First-principles data

## h-boron nitride (space group P63/mmc), interstitial H, spin state with total moment 0 μB for defect charge +1 and 1 μB for defect charge 0
HSE06 + one-dimensional multiphonon theory results
remark: one charge is never the lowest (negative U); the carrier changes its orbital on the way; from an extrapolated curve; such values missed their lab check badly, and real capture can be far faster
direct multiphonon capture cross-section at 300 K (electron capture at charge +1): 1.2e-14 cm²
direct multiphonon capture cross-section at 150 K (electron capture at charge +1): 2.4e-14 cm²
direct multiphonon capture cross-section at 450 K (electron capture at charge +1): 8e-15 cm²
direct multiphonon capture coefficient at 300 K (electron capture at charge +1): 1.3e-07 cm³/s
activation energy of the capture cross-section near 300 K (electron capture at charge +1): -0.03 eV